Ir(hfac)(CO)2 adsorbed on Ir(211) precovered with 7.7 O per nm², 1.82 nm² cell, hfac: hexafluoroacetylacetonate; rev-vdW-DF2; shortest bond from adsorbate Ir to surface Ir: 2.69 Å; shortest bond from adsorbate C to surface Ir: 2.15 Å; longest Ir-C bond length within the adsorbate: 2.03 Å; longest C-O bond length within the adsorbate: 1.27 Å; Ir-O bond length within the adsorbate: 2.13 Å; longest C-C bond length within the adsorbate: 1.55 Å